Calculated properties

crystal; symmetry; system; functional; remark; result
product complex of the gas-phase protolysis RuCp2 + CH3OH → Ru(CH3O)Cp + CpH; -; total electron spin 0; ωB97X-D3(BJ); -; "distance between the Ru and C atoms whose bond is broken in the reaction 2.12 Å; Mayer bond order (MBO) of the Ru–C bond cleaved during the reaction 2.46; distance between the H and O atoms whose bond is broken in the reaction 2.19 Å; Mayer bond order (MBO) of the H–O bond cleaved during the reaction 0.00; Ru–O separation for the bond created by the reaction 2.04 Å; Ru-O MBO (bond formed on reaction) 0.67"
silicon (100) surface in the 2×1 reconstruction with one fluorine atom at each end of every dimer; -; etch step (*Si)2(*SiF)SiF + NH3(g) → (*Si)2(*SiF)Si(NH2) + HF(g) (NH3 replacing F), cell area 1.18 nm²; RPBE//r2SCAN+rVV10; r2SCAN+rVV10 missed its lab check on barriers; "activation energy Ea with respect to the adsorbed reactant state 0.78 eV; relative TS energy (separated reactants = 0) 0.70 eV; energy barrier for the reverse reaction, starting from an intermediate 0.47 eV; overall energy barrier (largest increase from any state to a subsequent one, including desorption) 0.78 eV"
adsorbed AlF3 on bare Cu(111); -; undissociated, 1.14 molecules/nm²; rev-vdW-DF2; "the same calculation in r2SCAN+rVV10 missed its lab check; counts from the monomer, though the vapour can be largely dimers"; adsorption energy E_ads (negative = exothermic) -0.88 eV
RhO(MeCp) adsorbed on Rh(111); -; -; optB88-vdW//rev-vdW-DF2; the same calculation in rev-vdW-DF2 missed its lab check; energy of formation from Rh(s), CH4(g), H2O(g) and H2(g) 5.78 eV
a-SiO2 slab with 4.1 surface OH per nm²; -; "reaction O-H* + Ru(dmbd)(CO)3 → O-Ru(CO)3(dmbd·H)* (Ru(dmbd)(CO)3 = tricarbonyl(2,3-dimethylbutadiene)ruthenium) at a full inhibitor layer of (dimethylamino)trimethylsilane (bound by SiMe3(NMe2) + H* → SiC3H9* + C2H7N; 2.8 per nm²), less one molecule per cell,, surface cell area 1.45 nm²"; r2SCAN+rVV10; "one patch of a glass that a learned potential made; the slab has a lower form"; "length of the reacting H–C bond in the transition-state structure 1.39 Å; length of the reacting Ru–O bond in the transition-state structure 2.20 Å; length of the reacting O–H bond in the transition-state structure 1.27 Å; length of the reacting Ru–C bond in the transition-state structure 2.30 Å"
BN; No. 216; tensile axis ∥ [111], all other σij = 0; HSE06 on r2SCAN geometries; on a coarse k-mesh that may miss the band edges; Eg at the highest stress reached with r2SCAN 5.38 eV
gaseous Ge(OH)(dmap); -; name: (1-dimethylamino-2-propoxo)(hydroxo)germanium; binary-encounter-Bethe (BEB) theory on Hartree-Fock orbitals with an ωB97M-V threshold; not checked against measurements; "total electron-impact ionization cross section Q_ion(10 eV) 0.395 Å²; total electron-impact ionization cross section Q_ion(12 eV) 0.939 Å²; total electron-impact ionization cross section Q_ion(15 eV) 2.46 Å²; total electron-impact ionization cross section Q_ion(20 eV) 6.60 Å²; total electron-impact ionization cross section Q_ion(30 eV) 13.3 Å²; total electron-impact ionization cross section Q_ion(50 eV) 19.3 Å²"
decomposition of a surface-bound C6 chain to 2 CCC adsorbates on silicon-terminated CoSi2(111); -; chain-C6: a chain of bare carbon atoms; harmonic transition-state theory on RPBE//rev-vdW-DF2; "the surface itself rearranges; a much lower path may exist"; "log10(kf/s⁻¹) at 200 °C -7.9; log10(kf/s⁻¹) at 300 °C -4.1; log10(kf/s⁻¹) at 400 °C -1.3; common logarithm of the rate constant of the back reaction in s⁻¹ per site, at 300 °C and unit coverages 5.4"
amorphous oxide with a metal composition of In:Ga:Zn = 1:3:6; -; Ga atom (bonded to 4 O at 1.81 to 1.86 Å), defect-free quenched configuration #1; r²SCAN; "such values missed their lab check; a learned potential made the glass"; "⁷¹Ga NMR quadrupolar coupling parameter C_Q 14.9 MHz; quadrupole asymmetry parameter η 0.50"
polar Pca2₁ Hf0.5Zr0.5O2 containing Tb on 12.5% of cation sites together with compensating O-site vacancies on 3.12% of O sites; -; zero stress, single Hf14Zr14Tb4O62 SQS, single domain, axis 1 ∥ long axis, axis 3 ∥ P (fluorite reference); r²SCAN; not checked against measurements; "piezoelectric stress constant e31 -0.31 C/m²; piezoelectric stress constant e32 -1.12 C/m²; piezoelectric stress constant e15 0.16 C/m²; piezoelectric stress constant e24 0.71 C/m²"
gas-phase reaction W(CO)5(N2) → W(CO)4(N2) + CO; -; -; PBE0-D3(BJ); this method missed its lab check; "reaction enthalpy for bond cleavage at 298 K 194.2 kJ/mol; ΔS_rxn at 298 K and 1 bar 165 J/(mol K)"
amorphous oxide with a metal composition of In:Ga:Zn = 1:1:4; -; "O atom (bonded to 1 Ga and 3 Zn; 2.93 Å from the defect) at an O vacancy holding one H (charge +1; as H on metal; the missing O was bonded to 1 In and 3 Zn; nearest metals Zn at 1.9 Å, Zn at 1.9 Å, Zn at 1.9 Å, In at 2.4 Å and Zn at 3.4 Å)"; HSE06 on r2SCAN geometries; "such values missed their lab check; a learned potential made the glass"; ¹⁷O quadrupole coupling constant (C_Q) -2.60 MHz
the reaction Mo(cyclo[CCHCHCHCHCH])(C6H6)* → Mo(C6H6)* + cyclo[CCHCHCHCHCH]* on Mo/N-terminated β-Mo2N(001); -; -; harmonic transition-state theory on r2SCAN+rVV10//rev-vdW-DF2; "the same calculation in rev-vdW-DF2 missed its lab check on barriers; a much lower path may exist"; "log10(kf/s⁻¹) at 200 °C -8.3; log10(kf/s⁻¹) at 300 °C -4.6; log10(kf/s⁻¹) at 400 °C -2.0; common logarithm of the rate constant of the back reaction in s⁻¹ per site, at 300 °C and unit coverages 3.2"
gaseous RhOBr; -; name: bromooxorhodium; B2GP-PLYP-D3(BJ)//ωB97X-D3(BJ); "not checked against measurements; spin-contaminated"; EA_vert 2.29 eV
interstitial hydrogen in amorphous indium gallium zinc oxide (In:Ga:Zn = 1:4:1); -; 174-atom cell, configuration 3, Fermi energy at the conduction band edge, ½H2 reference; r²SCAN; "a learned potential made the glass; not checked against measurements"; "formation energy of the most favorable site in the +1 charge state -0.67 eV; formation energy at the most stable site in charge state -1 (hydride only at charge -1) 0.28 eV"
Co adatom on a free-standing 1H-WS2 monolayer with a V_S2 column vacancy (top and bottom S of the same column missing); -; -; HSE06+rVV10 on r2SCAN+rVV10 geometries; the same calculation in r2SCAN+rVV10 missed its lab check; "binding energy at the most stable site, relative to the free atom (positive = bound) 2.83 eV; ETS − E_free atom for penetration through the sheet 0.30 eV; energy relative to an adatom on the pristine sheet at its deepest site -1.69 eV; ETS for penetration vs. adatom on the pristine sheet 1.44 eV"
the gas-phase reaction InMe2(OtBu) → InMe(OtBu) + Me; -; -; a collision-limit estimate on PBE0-D3(BJ); not checked against measurements; "log10(k∞,max/s⁻¹) at 200 °C -9.2; log10(k∞,max/s⁻¹) at 300 °C -4.4; log10(k∞,max/s⁻¹) at 400 °C -1.1"
the reaction BHOC(CH3)(CHC(CH3)(O))* → acac* + BH* on Ru(10-15); -; acac: acetylacetonate; r2SCAN+rVV10//rev-vdW-DF2; not checked against measurements; ΔEr (each adsorbed species calculated separately) -0.25 eV
gaseous Sn(NEtMe); -; name: (ethylmethylamido)tin; ωB97X-D3(BJ); -; "Hirshfeld charge of the tin atom 0.15 e; Hirshfeld charge on the NEtMe ligand -0.14 e; Hirshfeld spin population on the Sn atom 0.92; Hirshfeld spin population on the NEtMe ligand 0.08"
AlCl3/a-InGaZnO4, clean amorphous surface; -; undissociated, 0.86 molecules/nm²; HSE06-D3//r2SCAN+rVV10; "not checked against measurements; one small patch, and a learned potential made the glass"; adsorption energy per half Al2Cl6 molecule consumed, free Al2Cl6 as reference -3.27 eV
adsorbed atomic O on (2×1) Ge(100) in which every dimer has one SH at one end and one H at the other, the SH ends all on the same side of the row; -; coverage of 0.78 nm⁻²; r2SCAN+rVV10; a bond of the surface opens; closest bonding distance of adsorbate O to surface Ge 1.79 Å
ordered Hf0.5Zr0.5O2; No. 7; Al-on-Hf substitution (Al_Hf), polar orthorhombic phase, Hf and Zr in alternate (001) planes, charge 0, spin 1/2, about C1 symmetry, nucleus: Hf with 7 O at 2.04 to 2.27 Å, 3.73 Å from the atom with the most spin; r2SCAN on HSE06 geometries; a lower, rearranged state exists; Voronoi spin population of the atom -0.001 electrons
β-Si3N4; P63/m; interstitial N, charge -2, spin 1/2, about C1 symmetry, nucleus: Si with 5 N at 1.77 to 1.86 Å, 1.79 Å from the atom with the most spin; PBEsol on HSE06 geometries; this charge is never the stable one; Voronoi spin population of the atom 0.005 electrons
gas-phase dissociative electron attachment e⁻ + MoCl4(NCMe) → MoCl3(NCMe)⁻ + Cl; -; NCMe: acetonitrile; r2SCAN-D4//ωB97X-D3(BJ); not checked against measurements; thermochemical onset at 0 K 1.43 eV
Heusler Au2ScAl; -; (001) single crystal, transport along [110], fully diffuse surface scattering (p = 0); r2SCAN + a Boltzmann size-effect model; "not checked against measurements; its bulk resistivity comes from a calculation that missed its lab check; the phonons aren't converged; the lattice has imaginary phonons at 295 K in one or more functionals"; "film resistivity ρ at t = 5 nm, T = 295 K 50.0 μΩ·cm; film resistivity ρ at t = 10 nm, T = 295 K 46.0 μΩ·cm; film resistivity ρ at t = 20 nm, T = 295 K 44.2 μΩ·cm"
aqueous-phase scission of the silicon–tin bond in SiH2(OH)-SnH3 (a molecular model for SiGeSn) by the HF2⁻ ion; -; microsolvated by 3 additional H2O, c(etchant) = 1 mol/L, direct path without an adduct; ωB97M-V/SMD//B3LYP-D4; this method missed its lab check; "Gibbs free energy of the fourth transition state (2 H transfers) relative to the separated reactants at 25 °C 6.3 kJ/mol; free energy of the product complex with respect to the isolated reactants at 25 °C -92.9 kJ/mol"
gaseous InCpCl2; -; name: dichloro(cyclopentadienyl)indium; ωB97X-D3(BJ); -; "Hirshfeld charge of the indium atom 0.60 e; Hirshfeld charge of the cyclopentadienyl ligand -0.08 e; minimum Hirshfeld charge on a single Cl atom -0.28 e; maximum Hirshfeld atomic charge q_max(Cl) -0.25 e"
the gas-phase dissociation IrCp(C2H4) → Ir(C2H4) + Cp; -; -; CCSD(T)//ωB97X-D3(BJ); not checked against measurements; BDE(0 K) 3.96 eV
Cu2O(100) with 5.6 bridging OH per nm² (a model of copper's native oxide); -; "tricarbonyl(trimethylenemethane)ruthenium adsorbed on a full inhibitor layer of ethanol (bound by EtOH + OH* → C2H5O* + H2O; 5.6 per nm²), less one molecule per cell,, 1.43 nm² cell"; transition-state theory on r2SCAN+rVV10; "not checked against measurements; with estimated vibrations"; "activation energy of non-dissociative desorption at 250 °C (Arrhenius) 0.53 eV; log10 of the prefactor of molecular desorption in s⁻¹ at 250 °C 17.6; lg(k_des/s⁻¹), molecular desorption, T = 150 °C 11.2; lg(k_des/s⁻¹), molecular desorption, T = 250 °C 12.5"
polar orthorhombic (Pca21) HfO2; -; film orientation (011), biaxial strain +2%, domain state: single, tensor axes: 1 = long axis, 3 = P direction from the fluorite reference; LDA; not checked against measurements; "piezoelectric stress constant e33 -1.59 C/m²; piezoelectric stress constant e31 -2.13 C/m²; piezoelectric stress constant e32 -1.62 C/m²; piezoelectric stress constant e15 -0.39 C/m²; piezoelectric stress constant e24 0.64 C/m²"
dissociative electron ionisation of an isolated HOBr molecule giving neutral BrO, H⁺ and 2 outgoing electrons; -; -; ωB97M-V//ωB97X-D3(BJ); not checked against measurements; thermochemical onset at 0 K 17.56 eV
gas-phase dissociation C6H5Br⁻ → Ph + Br⁻; -; parent molecule: bromobenzene; ωB97M-V//ωB97X-D3(BJ); not checked against measurements; dissociation energy at 0 K 0.28 eV